At the GGA-PBEsol level, copper replacing rhodium (Cu_Rh) (next to 2 Rh and 6 Sn) in Rh3Sn4 [#166] (1/12 substitution) shows a density of states within about 0.4 eV of the Fermi level of 0.420 states/eV per atom.

At the GGA-PBEsol level, neutral interstitial carbon (C_i) in TiHf4NbC6 [#156] (48-atom simulation cell, with respect to the elemental phases) shows a formation energy of 2.7 eV.

At the GGA-PBEsol level, the MnFe2Ni3 (110) surface [#38] (thickness t = 3.7 Å) shows a density of states within about 0.2 eV of the Fermi level of 1.101 states/eV per atom, a spin polarisation near the Fermi level of -66.21 % and a largest spin moment on one atom of 3.670 μB.

According to GGA-PBEsol, neutral ruthenium on the gallium site (Ru_Ga) in Heusler VRu2Ga (32-atom simulation cell, with respect to the elemental phases) has a formation energy of 2.5 eV.

At the r²SCAN level, the In2GeSTe2 (100) surface [#107] (thickness t = 8.4 Å) shows a surface energy of 0.1 J/m².

At the SOGGA level, neutral platinum on the cobalt site (Pt_Co) in CoPtNi6 [#123] (32-atom supercell) shows a density of states within about 0.4 eV of the Fermi level of 1.427 states/eV per atom, a spin polarisation near the Fermi level of -55.88 %, a net spin moment of the cell of 22.14 μB and a largest spin moment on one atom of 1.818 μB.

According to r²SCAN, magnesium replacing scandium (Mg_Sc) (14-fold site) in Sc3VRu4 [#123] (1/12 substitution) has a lattice constant a of 3.111 Å, a lattice constant c of 12.73 Å, a mean distance from the doped site to its 14 nearest neighbours of 2.915 Å and a change in volume per atom of -0.619 %.

According to BEEF-vdW, WNi2 [#191] has an elastic Debye temperature of 387.2 K.

According to r²SCAN, Ga2InP2As [#25] has a volume of 23 Å³ per atom.

At the PET-OMAD-S (machine-learned potential) level, NbRhAl2 [P4/mmm] shows a formation energy of -0.7 eV per atom.

At the HSE level, lanthanum replacing strontium (La_Sr) (site 2 of 2) in Sr3NbAl2O9 [#164] (La doping level: 16.7%) shows a density of states within about 0.4 eV of the Fermi level of 0.244 states/eV per atom.

At the HSE level, a (110) film of Pd5Sn (about 9 Å thick ({111} on the underlying cubic axes), with Cu for the outermost Pd) shows a work function of 4.6 eV.